PuBr3 [C2/m] / r2SCAN+rVV10 shifted to the HSE06 gap / refractive index along the a axis at 589 nm 2.00 / refractive index at 589 nm for light polarized along c 2.08 / real part of the refractive index for E ∥ b at 589 nm 2.15
K3GeF7 [P4/mbm] / r2SCAN shifted to the HSE06 gap / refractive index at 589 nm (E ⊥ c) 1.41 / refractive index at 589 nm for light polarized along c 1.42
Rb2KNiF6 [I4/mmm] / r2SCAN+U shifted to the HSE06 gap / refractive index at 589 nm (E ⊥ c) 1.51 / refractive index at 589 nm for light polarized along c 1.55
Na4HoSc3Se8 [R-3m] / r2SCAN shifted to the HSE06 gap / refractive index at 589 nm (E ⊥ c) 2.76 / refractive index at 589 nm for light polarized along c 2.48
ZnBeSe2 [P3m1] / r2SCAN shifted to the HSE06 gap / refractive index at 589 nm (E ⊥ c) 2.48 / refractive index at 589 nm for light polarized along c 2.54
KAl5S8 [C2/m] / r2SCAN shifted to the HSE06 gap / refractive index for 589 nm light polarised at an angle of 10° to the a-axis 2.44 / real part of the refractive index for E ∥ b at 589 nm 2.46 / refractive index (589 nm, nearly ⊥ ab plane) 2.47
Cs2MgMnH6 [P-3m1] / r2SCAN shifted to the HSE06 gap / refractive index at 589 nm (E ⊥ c) 1.79 / refractive index at 589 nm for light polarized along c 1.86
CsLiMnCl6 [P312] / r2SCAN+U+rVV10 shifted to the HSE06 gap / refractive index at 589 nm (E ⊥ c) 2.11 / refractive index at 589 nm for light polarized along c 2.03